First-principles data

We ran r²SCAN on As substituting for C in Al2CS in R3m (under -2% of biaxial strain in the (0001) plane (on the ordered crystal's own axes), 1 in 7) (remark: doubtful: it includes the strain energy of another functional's geometry) and found that its substitutional energy is 0.57 eV.
When a two-dimensional structure of ScGe₂SbSe₅ in P3m1, no. 156 (1 layer thick) is calculated with vdW-DF-C09 (remark: doubtful), the ionisation energy is 4.99 eV.
When Sc₂InGaN₄(110) surface in P4/mmm, no. 123 (film 11.2 angstroms in thickness) is calculated with GGA-PBEsol (remark: doubtful: the gap is so narrow that the bands may be crossed or inverted), the theoretical lowest direct band-gap energy E_dir is 0.177 eV.
We ran rev-vdW-DF2 on a neutral Se vacancy (site 5 of 7) in W3MoSe7Te in Cm (24-atom cell, from the pure elements) (remark: doubtful: it includes the strain energy of another functional's geometry) and found that its energy of formation is 3.50 eV.
When In₅P₄As in Imm2, no. 44 is calculated with SevenNet-0 (machine-learned potential), the heat of formation is -0.22 eV atom⁻¹.
When HfSn(112̄0) surface in R3̄m, no. 166 (film 6.4 angstroms in thickness) is calculated with GGA-PBE, the workfunction is 3.51 eV.
When Be₂MnCo(110) surface in Fm3̄m, no. 225 (film 3.7 angstroms in thickness) is calculated with GGA-PBE (remark: doubtful: it includes the strain energy of another functional's geometry), the surface formation energy is 2.58 J/m².
We ran HSE06@PBE on In₂SeS(100) surface in Pmn2₁, no. 31 (film 4.0 angstroms in thickness) and found that its theoretical band gap Eg is 1.90 eV.
We ran GGA-PBEsol on SnGe₇C₄ in P3m1, no. 156 and found that its a is 3.506 Å and its unit-cell parameter c is 17.84 Å.
We ran optB88-vdW on In substituting for Ge (site 4 of 4) in GeSi2 in P1 (1 in 12) and found that its theoretical maximum bandgap in the neighbourhood of the Fermi energy is 0.418 eV and its theoretical highest occupied to lowest unoccupied eigenvalue gap is 0.000 eV.
When tantalum substituting for molybdenum (TaMo) in HfZrWMo₃ in R3m, no. 160 (1 of 12 replaced) is calculated with PET-OMat-S (machine-learned potential), the substitutional energy is 0.09 eV.
When a (0001) slab of lonsdaleite (C) (12.5 Å slab, dangling bonds saturated with H) is calculated with r²SCAN, the ionisation energy is 3.18 eV.